Computed values

r2SCAN run on beta-Ga2O3 (C2/m), Mg on Ga's site next to N on O's site, in its lowest form at each charge (remark: not checked against measurements) finished: relaxation volume ΔV_rel of the +3 charge state, Fermi energy at the valence band edge = 11.2 Å³, Ω_rel for q = +3 with E_F at the conduction-band minimum = 32.9 Å³
HSE06 run on diamond-cubic germanium (Fd-3m, no. 227), N on a lattice site (N_Ge), lowest-energy configuration for each charge state finished: relaxation volume ΔV_rel of the -1 charge state, Fermi energy at the valence band edge = -20.0 Å³, Ω_rel for q = -1 with E_F at the conduction-band minimum = -28.2 Å³, ∂E^f/∂ε_biax, (001) plane, tensile ε > 0, q = -1, E_F = VBM = 117 meV/%, strain sensitivity of the defect formation energy under [110] uniaxial tensile stress, signed minimum over orientations (q = -1, Fermi level at VBM) = -9 meV/%, maximum strain derivative of the defect formation energy over orientations, uniaxial tension along [110], charge state -1, Fermi level at the VBM = 124 meV/%